## near-interfacial O_i defect in an a-ZrO2/a-Al2O3 stack, 5.1 Å into the amorphous Al2O3 from interface 2, bonded to 2 O at charge +2, bonded to 3 Al at charge -2
TASK results
remark: one site in one model; the glass itself may hold the carrier; the defect moves or rebonds away from this site; its depth differs with its charge; the same calculation in HSE06 missed its lab check
transition level above valence band of amorphous ZrO2 (+2/0): 0.50 eV